First-principles data

At the r2SCAN with HSE06 band edges level, a Sr5Si3/Si(001) stack, with interfacial Sb (remark: this method failed its lab check) shows an n-type SBH of 0.36 eV and a p-type SBH of 0.76 eV. At the r2SCAN with HSE06 band edges level, a PbRu electrode on HfO2 (remark: a learned potential made the glass; doubtful) shows a p-type SBH of 3.829 eV. According to a dielectric-dependent hybrid + SOC, SrHfO3/KTaO3 on SrHfO3(001) has a valence band discontinuity ΔE_v (positive if higher in the first layer) of -0.513 eV, a calculated bandgap of the first layer of 6.437 eV and a calculated bandgap of the second layer of 3.568 eV. At the r2SCAN+rVV10 level, I4/mmm VNi3(001) on top of P43212 Y2Ge2O7(001) shows a d_min (film–substrate) of 1.83 angstrom. At the r2SCAN+rVV10 with HSE06 band edges level, P-6m2 NbN(10-10) on a P43212 Y2Ge2O7(100) substrate (remark: this method failed a lab check: a barrier's change between two metals on one substrate) shows an n-type SBH of 1.88 eV and a p-type SBH of 3.95 eV. According to r2SCAN, crystalline Zr3TaC4 on amorphous ZrO2 with 2 O/nm² between them (remark: a learned potential made the glass; this method failed its lab check) has an EWF of 4.713 eV. At the r2SCAN level, a crystalline Ta3Ir electrode on ZrO2, interfacial oxygen 7 nm⁻² (remark: a learned potential made the glass; this method failed its lab check) shows an EWF of 4.096 eV. At the r2SCAN+rVV10 level, bilayer ZrTe3 (remark: this method failed a lab check: work of separation) shows a work of adhesion (W_ad) of 0.376 J/m^2. At the r2SCAN+rVV10 with HSE06 band edges level, the P42/mnm ZnSb2O6(100)/P42/mnm MgSb2O6(100) heterointerface shows a valence band discontinuity ΔE_v (positive if higher in the film) of 0.03 eV and a conduction band discontinuity ΔE_c (positive if higher in the film) of -0.43 eV. At the r2SCAN+rVV10 level, P-4m2 HgCdTe2(100) [zincblende (110)] on top of Pmn21 AgCd2GaS4(100) shows an ideal work of separation (W_sep) of 0.35 J/m^2, a d_min (film–substrate) of 2.63 angstrom and an interface dipole (ID) of -0.38 eV. At the r2SCAN+rVV10 level, the TiSi2(111) (C54 structure)/Rh(001) interface shows a metal–substrate distance of 1.26 angstrom. According to r2SCAN+rVV10, F-43m InSb(100) on top of Aea2 Si2CN4(100) has an ideal work of separation (W_sep) of 0.72 J/m^2, a d_min (film–substrate) of 2.09 angstrom and an interface dipole (ID) of -1.09 eV. At the r2SCAN+rVV10 level, Pm-3m ErMg(100) on top of Pmc21 ScAlN2(010) [wurtzite (10-10)] shows a d_min (film–substrate) of 2.23 angstrom and an interface dipole (ID) of 1.42 eV. According to r2SCAN+rVV10 with HSE06 band edges, the Sr-terminated SrZrO3(101) (orthorhombic perovskite type)/Au(001) interface has an n-type SBH of 2.59 eV. According to r2SCAN+rVV10 with HSE06 band edges, the P63/mmc WS2(0001)/R-3m Bi2GeTe4(0001) heterointerface has a valence band discontinuity ΔE_v (positive if higher in the film) of -0.39 eV. At the r2SCAN+rVV10 with HSE06 band edges level, P63/mmc Co(10-10) on a R-3m KYS2(10-11) substrate (remark: this method failed a lab check: a barrier's change between two metals on one substrate) shows an n-type SBH of 0.95 eV and a p-type SBH of 2.30 eV.